compound & system & functional & remark & E$_{seg}$ at the most stable segregation site, relative to a substitutional site in bulk CoSi$_2$ (negative if bound) [eV] \\
\hline
B substituting for Si at the Σ11 (113)[1-10] symmetric tilt grain boundary in fluorite CoSi2 & one solute atom per 0.94 nm² & PBEsol & not checked against measurements & -1.24 \\